First-principles data

crystal; space group; method; remark; result
triclinic CdAl2PoTe3; P1; HSE06+D3; -; theoretical band gap 2.31 eV
vacant triply coordinated oxygen site next to a single Sc atom in ZrO2 with Δμ(O) set to −1 eV; -; VASP (PBEsol, Makov-Payne); Fermi level 2 eV below the conduction edge; E_form 1.92 eV
NbC on eleven AlN monolayers on GaN at a strain of +0%, with In located in channel plane 5; -; our DFT code (PBE); planes in order from the GaN; "sheet concentration N_s 17.9 10¹²/cm²; φ_b,mean 1.98 eV; minimum rumpling of a nitride plane 0.58 angstrom; two-dimensional electron gas (2DEG) depth 10.0 angstrom; subband splitting energy 0.885 eV"
hexagonal AuPbSn; P6_3mc; r2SCAN+rVV10; -; "energy relative to competing phases 39 meV atom⁻¹; density of states at the Fermi level 0.45 per eV per atom"